DFT results

With GGA-PBEsol, we obtain for Mo/Pd(111) (single adatom) (remark: functionals disagree on its spin) a shortest distance to an Pd atom at the most stable adsorption site of 2.28 Å, a height above the topmost atom of the clean surface at the most stable adsorption site of 1.43 Å, a Bader charge at the preferred adsorption site of 0.84 e, an adatom spin moment magnitude (Hirshfeld) at the preferred adsorption site of 0.00 μB and a hcp−fcc hollow-site energy difference of -0.011 eV.